DFT results

clean Mo(110) surface, C atom (bonded to H and 2 C, and to 3 Mo of the surface) of intact adsorbed CoCp2, θ = 0.89 nm⁻² / PBEsol ΔSCF on r2SCAN+rVV10 geometries (remark: not checked against measurements; partly dissociated, with a bond stretched by over 18%) / C 1s binding energy shift relative to C bonded to 4 H in gas-phase CH4, with the work function of the adsorbate-free surface added -1.54 eV
gas-phase abstraction reaction of O atoms with SiH(CH3)3 to give SiH(CH2)(CH3)2 and OH / transition-state theory with Eckart tunneling on ωB97M-V//ωB97X-D3(BJ) / log10(k_∞/k_coll) at 100 °C -4.7 / log10(k_∞/k_coll) at 200 °C -4.3 / log10(k_∞/k_coll) at 300 °C -4.0 / log10(k_∞/k_coll) at 400 °C -3.8
HZO [No. 7], point defect N_i, polar orthorhombic phase, Hf and Zr in alternate (001) planes, charge +3, C1 symmetry, local vibrational mode: the highest of 2 / r2SCAN meta-GGA / fractional contribution of the defect's nitrogen atom to the kinetic energy of the mode 0.76 / fraction of the mode's kinetic energy on an O atom 1.42 Å from the defect's N (larger fraction of 2 such atoms) 0.09 / mode kinetic energy fraction on O at 1.42 Å from the defect N atom (lower value of 2 such neighbors) 0.08 / fraction of the mode's kinetic energy on one O atom 1.43 Å from the defect N atom 0.06
Sc-doped layered hexagonal GaN (41.7% of cation sites, layers held flat), in-plane lattice fixed to that of wurtzite (0001) at 0% biaxial strain, one Ga28Sc20N48 special quasirandom structure / DFT-LDA (remark: not checked against measurements) / relative energy with respect to the wurtzite film 242.1 meV per formula unit